Calculated properties

| Compound | Case | Theory | Mean N-H bond length within the group (before the kick) [Å] | H-Cl distance at its nearest contact with the surface (before the kick) [Å] | Total Bader charge of the group (before the kick) [e] | Bader charge of the kicked N (before the kick) [e] |
|---|---|---|---|---|---|---|
| β-Si3N4(0001) with 6.0 NH2 and 6.0 NH per nm², then modified (added HCl: 2.7 per nm²) | recoil ejection of NH4 from the surface, kick along the outward normal to the group NH4 as a whole, which has no covalent bonds to the surface and whose N lies 1.01 Å below the highest atom, 1.50 nm² cell at 0 K | r2SCAN | 1.04 | 2.02 | 0.77 | -1.34 |